Computed values

HSE06 run on orthorhombic zirconium(IV) nitride finished: phonon thermal conductivity in the direction of highest conductivity at 300 K from HSE06 Boltzmann transport calculations = 8.62 W/(m·K)